Calculated properties

| Compound | Symmetry | System | Theory | Remark | Result |
|---|---|---|---|---|---|
| TiSi26C27(111) surface | F-43m, cubic | - | r2SCAN | may be polar | surface energy per unit area 3.9 J/m^2 |
| Li3Ag2 | P4/mmm, tetragonal | - | r2SCAN | - | magnetization M 0.0 μB/atom |
| CaTi2SnO6 | Amm2, orthorhombic | - | PBEsol | - | B_0 92 GPa |
| Cu3InTe4 | P-4m2, tetragonal | neutral Te vacancy (VTe), Te-rich | r²SCAN+rVV10 | - | E_f 1.8 eV |